First-principles data

- tetragonal LiAu₃Y₄ (P4/mmm): HSE (remark: without LO-TO splitting) highest zone-center phonon 332 cm-1
- tetragonal Sn₂YMg (I4/mmm): HISS (remark: without LO-TO splitting) highest zone-center phonon 229 cm-1
- monoclinic Sb₄Se₄TeS (P2/m), (001) in-plane biaxial strain of -1.5%, no out-of-plane cell relaxation: rVV10 (remark: doubtful: differences from other cells or methods may come from unequal k-meshes, smearings or other settings; without LO-TO splitting) highest zone-center phonon 197 cm-1
- TlMgBiBr6 (P312): HSE (remark: without LO-TO splitting) highest zone-center phonon 225 cm-1
- cubic NiCr₂ (Fd3̄m), in the unit cell of Cr₂Ir: PET-OMat-S (machine-learned potential) (remark: without LO-TO splitting) highest zone-center phonon 261 cm-1
- monoclinic Li₃BrICl (Cc), ε_biax = -0.75% in the (100) plane: r²SCAN (remark: without LO-TO splitting) highest zone-center phonon 370 cm-1
- Ni2SnO4 (Fd-3m): r²SCAN (remark: not the ground state; without LO-TO splitting) highest zone-center phonon 678 cm-1
- rhombohedral Ge₅SSe₃Te (R3m): r²SCAN (remark: without LO-TO splitting) highest zone-center phonon 253 cm-1
- K2LiScI2Br4 (I4/m), +1.5% biaxial strain in the (110) plane: GGA-PBEsol (remark: without LO-TO splitting) highest zone-center phonon 271 cm-1
- orthorhombic LaGaO3 (Pnma): r²SCAN (remark: without LO-TO splitting) highest zone-center phonon 708 cm-1
- TiV2 (I4/mmm): PET-MAD-S 1.6 (machine-learned potential) (remark: without LO-TO splitting) highest zone-center phonon 236 cm-1
- rhombohedral CuCaF₆ (R3̄), ε_biax = +1.6% in the (0001) plane: GGA-PBEsol (remark: without LO-TO splitting) highest zone-center phonon 550 cm-1
- monoclinic PbCaSr₂Te₄ (P2/m), under uniaxial strain of +0.5% in the [001] direction: MACE-MPA-0 (machine-learned potential) (remark: without LO-TO splitting) highest zone-center phonon 162 cm-1
- Cd3Hg2ZnS6 (P3m1): PET-OMAD-S (machine-learned potential) (remark: without LO-TO splitting) highest zone-center phonon 317 cm-1
- rhombohedral In₇P₆As (R3m): GGA-PBEsol (remark: without LO-TO splitting) highest zone-center phonon 329 cm-1
- monoclinic MnCd₂I₅Cl (Cm), under uniaxial strain of +3% in the [100] direction: rVV10 (remark: without LO-TO splitting) highest zone-center phonon 185 cm-1